| Formula | Method | Remark | Result |
|---|---|---|---|
| one adsorbed Au atom on an Cu(100) substrate | RPBE | the same calculation in r2SCAN+rVV10 missed its lab check on barriers | lowest hopping diffusion barrier 0.466 eV; adatom–surface atom exchange barrier, E_ex 0.836 eV |
| isolated Ru adatom on W(110) under 3% biaxial tensile strain | RPBE | not checked against measurements | lowest hopping diffusion barrier 0.794 eV |
| one Ru ad-atom on Ru(0001) covered by 1.0 ML of pseudomorphic Pd | RPBE | not checked against measurements; the added element's arrangement is assumed | lowest hopping diffusion barrier 0.113 eV |
| a single Mo adatom on Rh(111) under 1.5% of biaxial tension | GGA-PBEsol | not checked against measurements | lowest hopping diffusion barrier 0.468 eV |
| one adsorbed Ir atom on an Ta(100) substrate | r²SCAN+rVV10 | this method missed its lab check on barriers | lowest hopping diffusion barrier 2.386 eV; adatom–surface atom exchange barrier, E_ex 2.034 eV |
| a single Ru adatom on Co(0001) with Bi in a quarter of its top layer | r²SCAN+rVV10 | not checked against measurements; the search for paths was incomplete; the adatom is metastable, as it's lower once it enters or rearranges the surface; the added element's arrangement is assumed | lowest hopping diffusion barrier 0.525 eV; adatom–surface atom exchange barrier, E_ex 0.535 eV |
| a single In adatom on Si(111), with one H on each top Si atom | HSE06//r²SCAN+rVV10 | the same calculation in r2SCAN+rVV10 missed its lab check on barriers; a lower site between the capping atoms may have been missed; the program warned about an electronic state | lowest hopping diffusion barrier 0.121 eV |
| single adatom of Co on the Mo(110) substrate capped with one pseudomorphic Ta layer | GGA-PBEsol | not checked against measurements; functionals disagree on its spin; the added element's arrangement is assumed | lowest hopping diffusion barrier 0.619 eV |
| single Ru adatom on a 1-ML pseudomorphic Ru film on Ir(111) | GGA-PBEsol | not checked against measurements; the added element's arrangement is assumed | lowest hopping diffusion barrier 0.576 eV |
| lone H atom on otherwise adsorbate-free θ-TaN(0001) with Ta as the outermost layer | RPBE | the same calculation in r2SCAN+rVV10 missed its lab check on barriers | lowest hopping diffusion barrier 0.339 eV |
| adsorbed Cu monomer on compressively strained Au(111) (3%, biaxial) | r²SCAN+rVV10 | not checked against measurements | lowest hopping diffusion barrier 0.059 eV |
| a single Mg adatom on bare TiN(111), ending in Ti | rev-vdW-DF2 | the same calculation in r2SCAN+rVV10 missed its lab check on barriers; the program warned about an electronic state | lowest hopping diffusion barrier 0.050 eV |